At the DFT-r2SCAN level, an In atom (bonded to 5 O and 1 H; to 6 O without the defect; 2.27 Å from the defect) at an O vacancy holding one H (charge -1; as H on metal; the missing O was bonded to 3 In and 1 Zn; nearest metals In at 2.0 Å, Zn at 2.4 Å, In at 2.4 Å, In at 2.5 Å and Zn at 2.9 Å) in a-InGaZnO (In:Ga:Zn = 2:1:3) (remark: such values missed their lab check, which had only other elements; a learned potential made the glass; metals trap two of the electrons, and in HSE06 such forms are almost never as stable as charge +1; includes a lasting rearrangement of the glass) shows a quadrupole coupling C_Q of ¹¹⁵In of -180 MHz and a field-gradient asymmetry η of 0.69.

According to LC-ωPBE-D3(BJ)/SMD//B3LYP-D4, the aqueous cleavage of the Si-N bond of Si(OSiH3)2(NH2)-NHSiH3 (a cluster model of silicon oxynitride) by HF with H3PO4 (3 further explicit waters, etchant at 1 mol/L, its parts already together, an alternative to the lowest path found, associative path) (remark: this method missed its lab check; a structure keeps a stray imaginary mode; ωB97M-V's Si-N barriers are far below those from measured etch rates) has a Gibbs energy barrier at 25 °C (largest rise from the reactants or any minimum reached first) of 80.2 kJ/mol.

According to DD-RSH-CAM, the point defect Bᵢ in ordered Mg₀.₁₂₅Zn₀.₈₇₅Se (space group F4̄3m, no. 216) (alloy with an ordered atomic arrangement) has a distance from the B atom to its nearest neighbour, Zn (charge +1) of 1.96 Å, a distance from the B atom to its nearest neighbour, Se (charge 0) of 1.86 Å and a distance from the B atom to its nearest neighbour, Se (charge -1) of 1.94 Å.

At the DFT-r2SCAN level, an O atom (bonded to 4 In; 3.28 Å from the defect) at an O vacancy (charge +2; the missing O was bonded to 4 In; nearest metals In at 2.3 Å, In at 2.5 Å, In at 2.5 Å, In at 2.7 Å and In at 3.7 Å) in amorphous In₂O₃ (remark: such values missed their lab check; a learned potential made the glass; the sign means little, as η is near 1) shows a quadrupole coupling C_Q of ¹⁷O of -3.07 MHz and a field-gradient asymmetry η of 1.